Computed values

At the r2SCAN+rVV10 shifted to the HSE06 gap level, Bi4In2S9 (P-3c1) shows a computed absorption onset relative to the band gap of 0.78 eV, a photon energy at which the direct absorption coefficient reaches 10 μm⁻¹ of 2.47 eV, a direct optical absorption coefficient α at λ = 589 nm of 2.6 per μm and a limiting efficiency of a 0.5-micrometre-thick solar cell based on the direct absorption spectrum of 13.0 %.

According to r2SCAN+rVV10 shifted to the HSE06 gap, MgInSb (Pnma) has a computed absorption onset relative to the band gap of 0.37 eV, a photon energy at which the direct absorption coefficient reaches 10 μm⁻¹ of 0.96 eV, a direct optical absorption coefficient α at λ = 589 nm of 75 per μm and a limiting efficiency of a 0.5-micrometre-thick solar cell based on the direct absorption spectrum of 5.4 %.

According to r2SCAN+U shifted to the HSE06 gap, BaNiO2 (Cmcm) has a computed absorption onset relative to the band gap of 0.22 eV, a photon energy at which the direct absorption coefficient reaches 10 μm⁻¹ of 3.90 eV, a direct optical absorption coefficient α at λ = 589 nm of 0.00 per μm and a limiting efficiency of a 0.5-micrometre-thick solar cell based on the direct absorption spectrum of 5.3 %.

According to r2SCAN+rVV10 shifted to the HSE06 gap, La3NSe3 (Pnma) has a computed absorption onset relative to the band gap of 0.57 eV, a photon energy at which the direct absorption coefficient reaches 10 μm⁻¹ of 2.99 eV, a direct optical absorption coefficient α at λ = 589 nm of 0.040 per μm and a limiting efficiency of a 0.5-micrometre-thick solar cell based on the direct absorption spectrum of 11.2 %.

According to r2SCAN+rVV10 shifted to the HSE06 gap, BaSr8As6 (R-3) has a computed absorption onset relative to the band gap of 0.41 eV, a photon energy at which the direct absorption coefficient reaches 10 μm⁻¹ of 2.13 eV, a direct optical absorption coefficient α at λ = 589 nm of 8.2 per μm and a limiting efficiency of a 0.5-micrometre-thick solar cell based on the direct absorption spectrum of 21.3 %.

At the r2SCAN shifted to the HSE06 gap level, MgZnSi2P4 (I-4) shows a computed absorption onset relative to the band gap of 0.79 eV, a photon energy at which the direct absorption coefficient reaches 10 μm⁻¹ of 3.26 eV, a direct optical absorption coefficient α at λ = 589 nm of 0.00 per μm and a limiting efficiency of a 0.5-micrometre-thick solar cell based on the direct absorption spectrum of 6.1 %.

According to r2SCAN+U shifted to the HSE06 gap, Fe3O4 (Imma) has a computed absorption onset relative to the band gap of 0.63 eV, a photon energy at which the direct absorption coefficient reaches 10 μm⁻¹ of 1.60 eV, a direct optical absorption coefficient α at λ = 589 nm of 1.1 per μm and a limiting efficiency of a 0.5-micrometre-thick solar cell based on the direct absorption spectrum of 16.9 %.

At the r2SCAN+U shifted to the HSE06 gap level, Mn5Fe(PO4)6 (P1) shows a computed absorption onset relative to the band gap of 0.13 eV, a photon energy at which the direct absorption coefficient reaches 10 μm⁻¹ of 2.55 eV, a direct optical absorption coefficient α at λ = 589 nm of 0.58 per μm and a limiting efficiency of a 0.5-micrometre-thick solar cell based on the direct absorption spectrum of 18.4 %.